Computed values

compound; symmetry; case; method; remark; result
KHfO3; C2/c; (110) surface, 7.7 Å film; DFT-r2SCAN; -; ionization energy 4.35 eV
Sr3Al2Ge2; Immm; (010) surface, 7.2 Å film; HISS; doubtful: it includes the strain energy of another functional's geometry; surface energy σ 0.89 J/m²
Mo2Ti5C7; R-3m; -; DFT-PBEsol; -; "c33 517.2 GPa; c44 189.0 GPa; Voigt-Reuss-Hill Poisson ratio ν_VRH 0.236"
GaIn2Se2S; P3m1; neutral S(Ga) (site 1 of 2), 36-atom supercell; r2SCAN+D3(BJ); -; "total magnetic moment per cell 1 μB; largest atomic spin magnetic moment 0.248 μB"
Ti2Nb5Mo; I4/mmm; W substituting for Nb (14-fold site), 1 in 20; DFT-PBEsol; -; N(E) within ~0.4 eV of EF 1.406 states/eV per atom
MnPbBr4; P2/m; freestanding sheet, 2-layer stack; HISS; -; largest atomic spin magnetic moment 4.717 μB
PdPt2Ca2Sr2; R3m; -; DFT-HSE06; -; K0 46 GPa
CuPd3Pt2; P4/mmm; -; EAM (force field); -; lowest optical phonon frequency at Γ (imaginary shown as negative) 59.83 cm^-1
ordered Ba0.5Sr0.5Al; Cmcm; -; DFT-r2SCAN; -; N(E) within ~0.2 eV of EF 0.512 states/eV per atom
YAl3O6; C2/c; (001) surface, 10.2 Å film; TM; -; ionization energy 6.19 eV
(110) RuSr2H6 surface; Fm-3m; film thickness 5.3 Å; TM; -; computed Eg^dir 2.096 eV
(11-20) Ga2Ag2MgSr surface; P-3m1; film thickness 9.0 Å; DFT-PBEsol; -; surface energy σ 0.92 J/m²